Simulation summary

Ga8IrLa4Mg2Rh5 (space group Fmm2) by r2SCAN meta-GGA -> E_mix (ref. MgLa2Ir3Ga4 and MgLa2Rh3Ga4, both P-4m2) 0.230 meV atom⁻¹